DFT results

the tantalum vanadium carbide Ta3V2C5 [I4/mmm] was studied in PBEsol (remark: without LO-TO splitting), where its highest Γ-point phonon frequency equals 772 cm-1.

the titanium molybdenum aluminum carbide TiMoAlC [P63mc] was studied in PET-OMAD-S (machine-learned potential) (remark: without LO-TO splitting), where its highest Γ-point phonon frequency equals 681 cm-1.

Within PBEsol, the Ba-Pt-Au-Bi compound BaPtAuBi2 [P21/m] (remark: without LO-TO splitting) is found to have a highest Γ-point phonon frequency of 138 cm-1.

Zr2RuZn [P4/mmm] was studied in PET-MAD-S 1.6 (machine-learned potential) (remark: without LO-TO splitting), where its highest Γ-point phonon frequency equals 202 cm-1.

the Sc-Rh-Pd-Ga compound Sc3Rh2PdGa3 [P-62m] was studied in PBEsol (remark: without LO-TO splitting), where its highest Γ-point phonon frequency equals 242 cm-1.

the niobium cobalt telluride NbCo2Te3 [P21/m] was studied in rVV10 (remark: without LO-TO splitting), where its highest Γ-point phonon frequency equals 268 cm-1.

Within PBEsol, the Mg-Au-In compound Mg3Au2In [Pmc21] (remark: without LO-TO splitting) is found to have a highest Γ-point phonon frequency of 270 cm-1.

Within PET-OMat-S (machine-learned potential), Au6InSn3 [Cmc21] (remark: without LO-TO splitting) is found to have a highest Γ-point phonon frequency of 143 cm-1.

the Zr-Ir-Cu-Al compound ZrIrCuAl [F-43m] was studied in PET-OMat-S (machine-learned potential) (remark: without LO-TO splitting), where its highest Γ-point phonon frequency equals 253 cm-1.

Within PBEsol, Al6AsSb5 [C2] (remark: without LO-TO splitting) is found to have a highest Γ-point phonon frequency of 343 cm-1.

Within PBEsol, the Ru-Co-Ni compound Ru2Co3Ni [P3m1] (remark: without LO-TO splitting) is found to have a highest Γ-point phonon frequency of 302 cm-1.

TiNb2Si2 [P4/mbm] was studied in PET-MAD-S 1.6 (machine-learned potential) (remark: without LO-TO splitting), where its highest Γ-point phonon frequency equals 444 cm-1.

MgAg2GeO4 [I-4] was studied in r2SCAN (remark: without LO-TO splitting), where its highest Γ-point phonon frequency equals 770 cm-1.

Within SevenNet-l3i5+D3(BJ) (machine-learned potential), the potassium gold iodide K5AuI4 [I4/mmm] (remark: without LO-TO splitting) is found to have a highest Γ-point phonon frequency of 114 cm-1.

the Nb-Au compound Nb2Au3 [I4/mmm] was studied in SevenNet-0 (machine-learned potential) (remark: without LO-TO splitting), where its highest Γ-point phonon frequency equals 220 cm-1.

ordered Li2S0.5Se0.5 [P4/mmm] was studied in PBEsol (remark: without LO-TO splitting), where its highest Γ-point phonon frequency equals 486 cm-1.